r²SCAN predicts that YPtAs (No. 194) has a shear modulus of 49 GPa and an E-modulus of 129 GPa.
diffusion Monte Carlo on cohesion (with LDA's fixed nodes) gives ordered CaSe$_{0.2}$S$_{0.8}$ (No. 139) a diffusion Monte Carlo cohesive energy of 4.76 eV per atom.
r²SCAN predicts that the Y$_{3}$Ni$_{2}$Si$_{2}$(001) surface (No. 57) has an E$_{surf}$ of 1.35 J/m^2.
r²SCAN gives Nb$_{2}$Ru$_{3}$Pt$_{3}$ (No. 47) an incompressibility of 290 GPa.
PBEsol+DMFT at 600 K, paramagnetic gives GaRuO$_{4}$ (No. 13) (double counting: following, bands: pbesol, kelvin: 600) a computed paramagnetic-phase band gap from dynamical mean-field theory of 0.8 eV, a DMFT persistent local moment of 2.35 μB and an instantaneous local moment (DFT+DMFT) of 2.663 μB.
HSE06 predicts that Fe$_{13}$Ti$_{7}$O$_{30}$ (No. 1) has a computed band gap of 0.70 eV.
a photovoltaic cell's simulation (drift-diffusion, with HSE06's gap and AMSET on r2SCAN's bands) gives ordered Ge$_{0.25}$Si$_{0.75}$ (No. 115) a photovoltaic efficiency η in sunlight of 2.22 %, a J–V curve fill factor under solar irradiation of 47 %, an I$_{sc}$ per watt of incident sunlight of 336 mA/W and an open-circuit photovoltage under sunlight of 0.14 V.
r2SCAN+U predicts that CdNi2TeO6 (R3) has an average volume per atom of 11.3 Å3/atom.